DFT results

| compound | functional | remark | log10 of the forward rate constant in s⁻¹ at 200 °C | log10 of the forward rate constant in s⁻¹ at 300 °C | log10 of the forward rate constant in s⁻¹ at 400 °C | log10 of the backward rate constant in site⁻¹ s⁻¹ at 300 °C and unit coverages |
|---|---|---|---|---|---|---|
| SiH2Cl* dissociation to SiHCl* + H* on Si-terminated IrSi(011) (cell axes ordered b < a < c) | harmonic transition-state theory on r²SCAN+rVV10//rev-vdW-DF2 | the same calculation in rev-vdW-DF2 missed its lab check on barriers | 10.8 | 11.2 | 11.6 | 7.7 |